DFT results

TiAl2 in P2/m, monoclinic / HSE06 / D(E) averaged from about 0.2 eV below to about 0.2 eV above EF 0.351 states/eV per atom
TlPF6 in R-3, rhombohedral / r2SCAN+SOC / CBM effective mass 0.99 m_0
BeZn3Se4 in R3m / PET-OMat-S (machine-learned potential) / average volume per atom 22.1 Å3/atom
B5N4P in I-4, tetragonal / TASK / calculated Eg^dir 4.434 eV
Mo8Pd in I4/mmm, tetragonal, in the Nb8Pd lattice / LDA / D(E) averaged from about 0.2 eV below to about 0.2 eV above EF 1.076 states/eV per atom
LaCuP2 in I-4m2 / PBEsol+SOC / D(E) averaged from about 0.2 eV below to about 0.2 eV above EF 0.219 states/eV per atom
ScZrTi2Bi2 in I4mm, tetragonal / MACE-MPA-0 (machine-learned potential) / bulk modulus K 87 GPa
NaLi3Sr2Te4 in Cm, monoclinic / r²SCAN / directionally averaged hole effective mass (harmonic mean) 0.501 m_0
MgIrZn2 in I-4m2, tetragonal / r2SCAN-L / average volume per atom 14.6 Å3/atom
NaZnP in P-6m2, hexagonal / PBEsol (remark: without LO-TO splitting) / maximum zone-center phonon frequency (no LO-TO splitting) 350 cm^-1
SrBaAl2 in Amm2, orthorhombic / HSE06 / formation enthalpy -0.17 eV/atom
Mg2Y3Al in P-3m1, trigonal / PET-OMAD-S (machine-learned potential) / lowest q = 0 optical phonon frequency ν_opt (minus sign if imaginary) 90.90 cm^-1